- Ba₃(PSe₄)(PO₄) [P-1, no. 2]: r2SCAN+rVV10 heat of formation -2.26 eV per atom
- NiAs-type titanium monosulphide, non-spin-polarized: r²SCAN heat of formation -1.59 eV per atom; vs experimental value: TiS (P63/mmc): formation enthalpy = -65 kcal/mol (298 K)